crystal	space group	theory	remark	result
Ga2ZnGeN4	Pmn21	the Bethe-Salpeter equation for an X-ray absorption spectrum (on r2SCAN's bands)	at one of N's 3 sites	BSE-calculated cross-section σ at the first peak of the nitrogen K-edge NEXAFS spectrum 2.90 Mb
(201)-oriented SrO2 surface	Immm	r2SCAN meta-GGA	-	E_surf 0.48 J m⁻²